| compound | space group | case | functional | remark | result |
|---|---|---|---|---|---|
| ScLaAgCu | F-43m | - | WC | doubtful | mean Fermi velocity ⟨vF⟩ 2.867 10⁵ m/s |
| PtRhIn₂ | P4/mmm | - | r²SCAN+rVV10+SOC | doubtful | mean Fermi velocity ⟨vF⟩ 7.349 10⁵ m/s |
| Hf₂NbIn | P4/mmm | - | HSE06 | doubtful | mean Fermi velocity ⟨vF⟩ 4.843 10⁵ m/s |
| Pd₂AgSn | P4/mmm | - | WC | doubtful | mean Fermi velocity ⟨vF⟩ 6.641 10⁵ m/s |
| Sr₂LaCu | P4mm | - | r²SCAN+SOC | doubtful | mean Fermi velocity ⟨vF⟩ 2.320 10⁵ m/s |
| MgWRh₂ | P4/mmm | biaxially strained by +3% in the (100) plane | r²SCAN+SOC | doubtful | mean Fermi velocity ⟨vF⟩ 5.023 10⁵ m/s; strain energy 25.02 meV per atom |
| HfNb2Au | P4/mmm | - | HISS | doubtful | mean Fermi velocity ⟨vF⟩ 3.932 10⁵ m/s |
| MgZr₃ | I4/mmm | biaxially strained by +1.5% in the (001) plane | r²SCAN+D3(BJ) | doubtful | mean Fermi velocity ⟨vF⟩ 2.385 10⁵ m/s |
| CdZn₂Ga | P4/mmm | at the lattice parameters of AuZn₂Ga | WC | doubtful | mean Fermi velocity ⟨vF⟩ 12.66 10⁵ m/s |
| MgIn₃ | Pm-3m | - | PBEsol | doubtful | mean Fermi velocity ⟨vF⟩ 12.61 10⁵ m/s |
| L12 Pd3Au | Pm-3m | - | LDA | doubtful | mean Fermi velocity ⟨vF⟩ 2.452 10⁵ m/s |
| IrAu₃ | Pm-3m | at the lattice parameters of IrPd₃ | r2SCAN | - | mean Fermi velocity ⟨vF⟩ 4.809 10⁵ m/s; directionally averaged bare plasma frequency 6.098 eV; mean ρ0 × λ over crystal directions 8.329 10⁻¹⁶ Ω m² |